First-principles data

Calculations on HCl on clean RuAl(110) (adsorbed as the whole molecule, 1.00 per square nanometre) with r2SCAN+rVV10 (remark: at best metastable, as a reacted form is lower in r2SCAN+rVV10) yield a net Bader charge on the adsorbate of 0.02 e and a work function change on adsorption of -0.46 eV.
Calculations on gaseous ZrF4(NHMe2) (name: (dimethylamine)tetrafluorozirconium) with ωB97X-D3(BJ) yield a Hirshfeld charge on the Zr atom of 0.87 e, a Hirshfeld charge on each F atom of -0.28 e and a Hirshfeld charge on the dimethylamine ligand of 0.27 e.
Calculations on the reaction H(surface) + HF(g) → F(surface) + H2(g) on 4H-SiC(0001), with one H on each top Si atom, after replacing 12.2 H per nm² by F (0.98 nm² surface cell) with r2SCAN+rVV10 (remark: this method missed its lab check on metals; a rebuilt layer, which a real surface needn't reach; on the hexagonally stacked one of this polytype's two terraces) yield a mean reaction energy (from zero up to this coverage) of -1.37 eV and a mean reaction energy (from 9.2 per nm² up to this coverage) of -1.31 eV.
With scalar-relativistic r2SCAN, we obtain for a free pair of neutral carbon and xenon atoms (lowest-energy electronic state found) a highest occupied orbital energy (1.6 Å apart) of -4.94 eV, a highest occupied orbital energy (1.8 Å apart) of -5.04 eV, a highest occupied orbital energy (2 Å apart) of -5.19 eV, a highest occupied orbital energy (2.2 Å apart) of -5.38 eV and a highest occupied orbital energy (2.4 Å apart) of -5.57 eV.
With DFT (r2SCAN), we obtain for arsenic on a ruthenium site at a coherent twin boundary (CTB) on (10-12) in hexagonal Ru (space group P6₃/mmc) (remark: not checked against measurements; the reference site may not be converged) a segregation energy (on the tighter site in the fault plane, negative if bound) of -1.060 eV.
Calculations on the aqueous cleavage of the B-O bond of B(OH)2-OSi(OH)3 (a cluster model of borosilicate glass) by two HF (3 further explicit waters, etchant at 1 mol/L, its parts already together, associative path) with LC-ωPBE-D3(BJ)/SMD//B3LYP-D4 (remark: this method missed its lab check) yield a Gibbs energy of the product complex relative to the separated reactants (25 °C) of 0.6 kJ/mol.
With harmonic transition-state theory on RPBE//rev-vdW-DF2, we obtain for CH₂CNCH₂* decomposition to CH₂CN* + CH₂* on an Si-terminated IrSi(011) slab with axes labelled so that b < a < c a log10 of the forward rate constant in s⁻¹ (200 °C) of 6.9, a log10 of the forward rate constant in s⁻¹ (300 °C) of 8.1, a log10 of the forward rate constant in s⁻¹ (400 °C) of 9.0 and a log10 of the backward rate constant in s⁻¹ (300 °C, per site at unit coverages) of 3.7.
Calculations on a single F-for-O substitution in an amorphous oxide with cation composition In:Ga:Zn = 1:1:4 (site: O, original first shell: 3 Zn at 1.87/1.92/1.93 Å + 1 In at 2.24 Å) with HISS (remark: a learned potential made the glass; not checked against measurements; one site in one model) yield a reaction energy of filling the O vacancy (negative if favourable) (from ½F2, charge 0 when empty and +1 when filled, Fermi level at the conduction band minimum) of -3.85 eV and a reaction energy of filling the O vacancy (negative if favourable) (from ½F2, charge +2 when empty and +1 when filled, Fermi level at the conduction band minimum) of -5.47 eV.